formula	space group	theory	volume [Å3/atom]
Mg6SiO8	Fm-3m, no. 225	LDA+U	9.3